We ran HSE06 on the (11-20) facet of Al3GaN2P2 [P3m1, No. 156] (t_film = 3.5 Å) and found that its electron affinity is 2.82 eV.
We ran SOGGA on a neutral vacant F site (site 1 of 6) in a sheet of CaSb2F12 (30-atom supercell) (remark: doubtful) and found that its electron affinity is 7.05 eV.
When the (010) surface of FeAsSe [P21/c] (5.8 Å film) is calculated with HLE16, the electron affinity is 5.62 eV.
When the (100) facet of Al4InP2As3 [Imm2, No. 44] (t_film = 4.0 Å) is calculated with TASK, the electron affinity is 2.86 eV.
When a 2D sheet of 12H polytype of CdI2 [P-3m1, No. 164] (2L) is calculated with HSE06+D3, the electron affinity is 3.61 eV.
We ran r²SCAN on a 2D sheet of InSbO3 and found that its electron affinity is 2.02 eV.
We ran WC on the (010) facet of TlF [Pmmn, No. 59] (t_film = 13.3 Å) and found that its electron affinity is 2.23 eV.
We ran r²SCAN on the (100) surface of Ba2HgAsSb [P21/m] (15.3 Å film) and found that its electron affinity is 2.57 eV.
We ran PBEsol on the (11-20) facet of SnLiBr3 [R3c, No. 161] (t_film = 7.2 Å) and found that its electron affinity is 3.22 eV.
When the (010) facet of HgSbTeI [Cm, No. 8] (t_film = 10.6 Å) is calculated with TASK, the electron affinity is 3.61 eV.
We ran HSE06 on the (100) facet of GeSc2Te4 [I-4m2, No. 119] (t_film = 8.7 Å) and found that its electron affinity is 3.97 eV.
We ran vdW-DF-cx on the (110) facet of Rb5Cl4I [I4/mmm, No. 139] (t_film = 10.1 Å) and found that its electron affinity is 1.61 eV.
When a 2D sheet of Mo2W3S7Se3 [Cm, No. 8] (2L) is calculated with r²SCAN (remark: doubtful), the electron affinity is 3.81 eV.
We ran HSE12s on the (100) facet of ZnHgMgS3 [Imm2, No. 44] (t_film = 7.9 Å) and found that its electron affinity is 3.89 eV.
When the (001) facet of Mg2BN2Br [C2/c, No. 15] (t_film = 12.2 Å) is calculated with TASK, the electron affinity is 0.85 eV.
We ran PBEsol on the (11-20) surface of MgHg2ZnTe4 [R3m] (4.5 Å film) and found that its electron affinity is 3.45 eV.
When the (110) surface of MgC2 [P42/mnm] (5.5 Å film) is calculated with r2SCAN+rVV10, the electron affinity is 3.10 eV.
We ran rVV10 on a 2D sheet of AlCl3 [R-3, No. 148] (3L) and found that its electron affinity is 2.80 eV.
When the (110) facet of AlAgO2 [I-42d, No. 122] (t_film = 10.5 Å) is calculated with LDA, the electron affinity is 5.21 eV.
When the (010) facet of AlGaAsSb [Pmc21, No. 26] (t_film = 7.2 Å) is calculated with HSE06, the electron affinity is 3.93 eV.
We ran r²SCAN on the (110) facet of ZnBa3N2O [P4/mmm, No. 123] (t_film = 5.7 Å) and found that its electron affinity is 1.21 eV.
When the (100) surface of Ga2AlN2P [Imm2] (5.1 Å film) is calculated with HISS, the electron affinity is 3.68 eV.
When the (10-11) facet of Zn2CaSb2 [P-3m1, No. 164] (t_film = 10.2 Å) is calculated with r²SCAN, the electron affinity is 3.42 eV.
We ran HSE06 on the (010) facet of Zn2SrF6 [C2/m, No. 12] (t_film = 6.0 Å) and found that its electron affinity is 1.98 eV.